r2SCAN+rVV10//rev-vdW-DF2 predicts that the reaction Rh(CH3)(CO)2* → Rh(CO)2* + CH3* on Rh(211) (remark: the same calculation in rev-vdW-DF2 missed its lab check; the slab's lower magnetic state isn't used) has a reaction barrier measured from the adsorbed reactant of 0.04 eV. PBEsol on r2SCAN+rVV10 geometries predicts that a free-standing (101) film of 5 cation layers cut from tetragonal (P42/nmc) Hf0.5Zr0.5O2 (indexed on a 3.6 × 3.6 × 5.2 Å cell, Hf and Zr in alternate planes, with 4 H2O taken up on each face per 45 Å² cell) (remark: not checked against measurements; it may have no barrier to the lower form; only metastable) has an E_rel w.r.t. monoclinic P21/c bulk and H₂O(g) at 0 K of 10.9 meV per cation. TASK predicts that an O vacancy with added H near the interface of SiO2 on Si(001) (model 2) (0.8 Å into the Si from interface 1) (remark: one site in one model; the passivant doesn't stay bonded at the defect; includes a wider rearrangement of the stack; the same calculation in HSE06 missed its lab check) has an E(+1/0) − E_V, with E_V of Si of 0.13 eV and an E(0/-1) − E_V, with E_V of Si of 0.76 eV. r2SCAN gives an O atom (bonded to 2 In and 1 Zn; 3.04 Å from the defect) at an O vacancy holding two H (charge 0; as two H on metals; the missing O was bonded to 2 In and 1 Ga; nearest metals Ga at 1.9 Å, In at 2.3 Å, In at 2.3 Å, In at 3.5 Å and Zn at 4.0 Å) in low-density non-crystalline InGaZnO₄ (mass density 4.75 g/cm³) (remark: not checked against measurements; a learned potential made the glass; with the core hole its sign may differ) a ΔE_B(O 1s, initial state) with respect to the pristine-film O average of -0.08 eV and an initial-state O 1s core-level binding energy shift relative to the same atom in the defect-free structure of 0.30 eV. transition-state theory on HSE06-D3(BJ)//r2SCAN+rVV10 predicts that the reaction GeH4(g) + H* → GeH3* + H2(g) (exchange with a surface group; the molecule's Ge atom gives one of its own H atoms to the leaving group, and takes the surface's) at a surface Si atom on H-covered Si(001)-2×1, strained by −1.5% in its plane (2.29 nm² cell) (remark: not checked against measurements; a lower path may exist) has a log rate (base 10, s⁻¹ per free site) with the gas at 1 Torr as the initial state, at 400 °C of -9.3, a log rate (base 10, s⁻¹ per free site) with the gas at 1 Torr as the initial state, at 600 °C of -6.0, a log rate (base 10, s⁻¹ per free site) with the gas at 1 Torr as the initial state, at 800 °C of -3.8, a log rate (base 10, s⁻¹ per free site) with the gas at 1 Torr as the initial state, at 1000 °C of -2.3, a base-10 logarithm of the rate constant (s⁻¹) at 400 °C, with the adsorbed state as the initial state of -2.2 and a base-10 logarithm of the rate constant (s⁻¹) at 600 °C, with the adsorbed state as the initial state of 1.4. HSE06-D3(BJ) on r2SCAN+rVV10 geometries gives a parallel bilayer of GaSe-type AlS on H-MoTe2 midway between AbA BccB and AbA CaaC stacking (sites lettered from the bottom, anions in capitals, strained to a common lattice) (remark: not checked against measurements; sensitive to the layer spacing, which this method didn't relax) an energy relative to AbA BccB stacking of 28.02 meV per unit cell. PBEsol predicts that the point defect Hᵢ in hcp Co (in the lowest form on its migration path) has a solute local moment of 0.0 μ_B and a defect-induced change in total magnetic moment of -0.7 μ_B. PBEsol ΔSCF on r2SCAN+rVV10 geometries predicts that a Cl atom (in Cl3Hf; bonded to Hf; Cl-Hf 2.36 Å) of the adsorbed product of the step O-H* + HfCl4 → O-HfCl3* + HCl on GaAs(110) with 1 ML of OH on Ga and 1 ML of H on As (1 ML = one per top-layer atom of that element) (coverage 0.74 per nm²) (remark: not checked against measurements; the surface is metastable, as it has a lower form; the product may have lower forms) has a Cl 2p3/2 core-level shift with respect to Hf-bound Cl in gaseous HfCl₄ of -3.02 eV. optB88-vdW//rev-vdW-DF2 gives SiH2I adsorbed on Mo(321) (remark: the same calculation in rev-vdW-DF2 missed its lab check; some starts fell apart, so it may be short-lived) a formation energy (gas-phase references: SiH₄, HI, H₂) of -2.68 eV. r2SCAN-D4//ωB97X-D3(BJ) gives the gas-phase dissociative ionization e⁻ + BMe(NH3) → BMe⁺ + NH3 + 2 e⁻ (remark: not checked against measurements) a thermochemical reaction threshold ΔE(0 K) of 8.84 eV. binary-encounter-Bethe (BEB) theory on Hartree-Fock orbitals with an ωB97M-V threshold gives gaseous MoO(NMe2)2 (name: bis(dimethylamido)oxomolybdenum) (remark: not checked against measurements; Hartree-Fock's electronic state may differ from DFT's) a peak total electron-impact ionisation cross-section of 21.5 Å² and an electron kinetic energy at the ionisation cross-section peak (E_peak) of 78 eV. transition-state theory on rev-vdW-DF2//r2SCAN+rVV10 predicts that the reaction O-Hf(C5H5)(NMe2)2* + HCOOH → O-Hf(C5H5)(NMe2)(O2CH)* + HNMe2 (co-reactant's ligand exchange; following O-H* + HfCp(NMe2)3 → O-Hf(C5H5)(NMe2)2* + HNMe2; the grafted Hf is bonded to one O of the surface) on α-cristobalite SiO2(101) with 4.9 single silanols per nm² (1.63 nm² cell) (remark: r2SCAN+rVV10 missed its lab check on barriers) has a log rate (base 10, s⁻¹ per free site) with the gas at 1 Torr as the initial state, at 100 °C of 4.5, a log rate (base 10, s⁻¹ per free site) with the gas at 1 Torr as the initial state, at 200 °C of 3.7, a log rate (base 10, s⁻¹ per free site) with the gas at 1 Torr as the initial state, at 300 °C of 3.3, a log rate (base 10, s⁻¹ per free site) with the gas at 1 Torr as the initial state, at 400 °C of 3.0, a base-10 logarithm of the rate constant (s⁻¹) at 100 °C, with the adsorbed state as the initial state of 11.3 and a base-10 logarithm of the rate constant (s⁻¹) at 200 °C, with the adsorbed state as the initial state of 11.4.